{"compound": "Bi4Te5S", "space_group": "Cm", "method": "r²SCAN+rVV10", "a-axis lattice thermal conductivity at 300 K (r2SCAN, phonon BTE) [W/(m·K)]": 0.48, "κ_lat,b (300 K, BTE, r2SCAN) [W/(m·K)]": 1.41, "κph ∥ c (300 K, BTE, r2SCAN) [W/(m·K)]": 1.32, "phonon MFP at 50% of cumulative κL at 300 K from the Boltzmann transport equation with r2SCAN [nm]": 28.5, "average lattice thermal conductivity κL at 300 K without isotope scattering (Boltzmann transport equation, r2SCAN) [W/(m·K)]": 1.07, "four-phonon contribution to the total scattering rate of heat-carrying phonons at 300 K (BTE, r2SCAN) [%]": 9.3}
{"compound": "Sc2Co3Si5", "space_group": "Ibam", "method": "r²SCAN, from the optical spectrum", "free-carrier plasma frequency ωp [eV]": 2.55}
{"compound": "PdP2O6", "space_group": "Pmna", "method": "BSE on r²SCAN", "O K-edge XLD [Mb]": 1.72, "Bethe-Salpeter exciton binding energy Eb of the first O 1s absorption peak [eV]": 2.8}
{"compound": "Zr3BiN", "space_group": "Cmcm", "method": "r²SCAN, with independent particles", "365 nm k value of the film": 2.17, "refractive index n of the film at 365 nm": 2.85}
{"compound": "Ru3Si7", "space_group": "Im-3m", "system": "wavelength: 555, thickness: 200", "method": "PBEsol", "b* value": -14, "CIE 1976 a,b chroma": 14, "fraction of incident solar radiation absorbed by a flat surface [%]": 49, "visible light transmittance of a film 200 nm thick [%]": 1, "width of the photon-energy interval showing hyperbolic behaviour [eV]": 0.00, "variation of reflectance R with polarisation at 555 nm [points]": 0}
{"compound": "MgHg2Se2S", "space_group": "Cmc21", "method": "HSE06", "magnetic moment [μB/atom]": 0.0}
{"compound": "half-Heusler MgCuBi", "space_group": "F-43m", "system": "(110) face", "method": "PBEsol", "surface formation energy [J/m^2]": 0.7}
{"compound": "Th2Tl", "space_group": "I4/mcm", "system": "(312) face", "method": "r2SCAN", "surface formation energy [J/m^2]": 1.1}
{"compound": "chalcopyrite copper gallium ditelluride", "system": "temperature: 300, mass of: Ga, mass: 27.0", "method": "Boltzmann equation in r²SCAN+rVV10, with Ga's mass set to 27", "orientation-averaged phonon thermal conductivity at 300 K from the Boltzmann transport equation using r²SCAN and a modified mass for one element [W/(m·K)]": 12.31, "largest principal value of the r2SCAN BTE lattice thermal conductivity tensor at 300 K with the mass of one element artificially altered [W/(m·K)]": 12.53, "lattice thermal conductivity along the least conductive direction at 300 K (BTE, r2SCAN, one element's atomic mass modified) [W/(m·K)]": 11.87, "ratio of maximum to minimum directional lattice thermal conductivity at 300 K from the Boltzmann transport equation with r2SCAN and an altered atomic mass for one element": 1.06, "r2SCAN BTE isotope-pure κph at T = 300 K, averaged over directions, with one element assigned a different mass [W/(m·K)]": 12.70, "mean fractional linewidth ⟨Γ/ω⟩ at T = 300 K from the phonon BTE (r2SCAN, one element assigned a different mass) [%]": 0.88}
{"compound": "Sr2CrNbO6", "space_group": "P63/mmc", "system": "(10-10) surface", "method": "r²SCAN+U", "surface formation energy [J/m^2]": 1.6}
{"compound": "Sc2N", "space_group": "R-3m", "system": "(10-17) face", "method": "PBEsol", "workfunction [eV]": 3.1}
{"compound": "Y2ScN3", "space_group": "P-3m1", "method": "HSE06", "calculated band-gap energy [eV]": 1.0}
{"compound": "Zr2RuGa3", "space_group": "P6_3/mmc", "method": "r2SCAN", "density [g/cm³]": 8.17, "decomposition energy ΔEd (compound minus competing phases) [meV per atom]": 26, "cohesive energy per atom [eV atom⁻¹]": 5.02, "DOS at EF [per eV per atom]": 0.53}
{"compound": "Sc2NiGe", "space_group": "P2_1/m", "method": "PBEsol", "ωp,min over all directions [eV]": 0.91, "ħω_p (largest principal component) [eV]": 2.75, "unscreened plasma frequency along a [eV]": 1.29, "plasma frequency along the b axis [eV]": 1.59, "plasma energy along the c direction [eV]": 2.75, "root mean square Fermi velocity [10⁵ m/s]": 3.14}
{"compound": "potassium manganese trichloride", "space_group": "Pnma", "system": "(101) face", "method": "r²SCAN+rVV10", "ionization energy [eV]": 6.0}
{"compound": "CaRu2Si2", "space_group": "I4/mmm", "method": "r2SCAN", "rigidity modulus [GPa]": 74, "Young modulus [GPa]": 186}
{"compound": "LaGaTe2", "space_group": "Cmcm", "method": "HSEsol", "density [g/cm³]": 6.00, "decomposition energy ΔEd (compound minus competing phases) [meV per atom]": 47}
{"compound": "InSiAs", "space_group": "Imm2", "method": "r²SCAN+rVV10", "density [g/cm³]": 4.80, "decomposition energy ΔEd (compound minus competing phases) [meV per atom]": 93, "cohesive energy per atom [eV atom⁻¹]": 3.66}
{"compound": "Zn4Se3S", "space_group": "R3m", "method": "strained cells' levels (r²SCAN, without spin-orbit coupling)", "deformation potential constant for holes [eV]": 2.4}
{"compound": "Y8TiN6", "space_group": "R-3", "method": "PBEsol", "mean atomic volume [A^3/atom]": 17}
{"compound": "ZnBe2Se3", "space_group": "Cmc2_1", "system": "(110) face", "method": "r²SCAN+rVV10", "ionization energy [eV]": 6.2}
{"compound": "ZnGaAsS", "space_group": "R3m", "method": "r2SCAN", "magnetic moment [μB/atom]": 0.0}
{"compound": "La2Au3In5", "space_group": "Cmc21", "method": "isotropic Eliashberg theory in r²SCAN", "superconducting transition temperature from isotropic Eliashberg theory [K]": 1.0}
{"compound": "AcPt2In4", "space_group": "Pnma", "method": "r2SCAN", "heat of formation [eV atom⁻¹]": -0.8}